| Formula | Space group | Case | Functional | Result |
|---|---|---|---|---|
| TiCo$_8$ | C2/m | - | PBEsol+DMFT | largest persistent d-electron local moment in the paramagnet 0.652 μ_B; maximum short-time (τ = 0) d-shell moment 1.612 μ_B; mass enhancement m*/m 2.031 |
| RuTlOCl$_4$ | C2/m | - | PBEsol+DMFT | largest persistent d-electron local moment in the paramagnet 0.146 μ_B; maximum short-time (τ = 0) d-shell moment 1.595 μ_B; mass enhancement m*/m 1.108 |
| TiAu2Al | - | (110) film, about 9 Å thick, with In for the outermost Al | PBEsol+DMFT | largest persistent d-electron local moment in the paramagnet 0.560 μ_B; maximum short-time (τ = 0) d-shell moment 1.721 μ_B; mass enhancement m*/m 1.401 |
| TiNbNi$_2$Si$_4$ | P4mm | - | PBEsol+DMFT | largest persistent d-electron local moment in the paramagnet 0.149 μ_B; maximum short-time (τ = 0) d-shell moment 1.720 μ_B; mass enhancement m*/m 1.254 |
| VWMoMn | F$\bar{4}$3m | neutral missing molybdenum atom, supercell of 32 atoms | PBEsol+DMFT | largest persistent d-electron local moment in the paramagnet 0.294 μ_B; maximum short-time (τ = 0) d-shell moment 2.061 μ_B |
| CaCo$_4$As$_2$ | - | (100)-oriented film, thickness t ≈ 14 Å (ordered-cell indices), P substitution at the outermost As sites | PBEsol+DMFT | largest persistent d-electron local moment in the paramagnet 0.859 μ_B; maximum short-time (τ = 0) d-shell moment 1.575 μ_B; mass enhancement m*/m 1.770 |
| AgCuF$_3$(001) surface | Pnma | 11.0 Å thick film | PBEsol+DMFT | largest persistent d-electron local moment in the paramagnet 0.964 μ_B; maximum short-time (τ = 0) d-shell moment 0.984 μ_B |
| wolframite indium niobate | - | - | PBEsol+DMFT | largest persistent d-electron local moment in the paramagnet 0.056 μ_B; maximum short-time (τ = 0) d-shell moment 1.355 μ_B |
| Cr3MoFe2 | Amm2 | - | PBEsol+DMFT | largest persistent d-electron local moment in the paramagnet 1.479 μ_B; maximum short-time (τ = 0) d-shell moment 2.200 μ_B |
| wurtzite-stannite Cu$_2$MnGeS$_4$ | - | - | PBEsol+DMFT | largest persistent d-electron local moment in the paramagnet 4.760 μ_B; maximum short-time (τ = 0) d-shell moment 4.786 μ_B |
| TiPdNiSn | F-43m | - | PBEsol+DMFT | largest persistent d-electron local moment in the paramagnet 0.168 μ_B; maximum short-time (τ = 0) d-shell moment 1.627 μ_B |
| NbAg | Pm$\bar{3}$m | - | PBEsol+DMFT | largest persistent d-electron local moment in the paramagnet 0.250 μ_B; maximum short-time (τ = 0) d-shell moment 1.849 μ_B; mass enhancement m*/m 1.208 |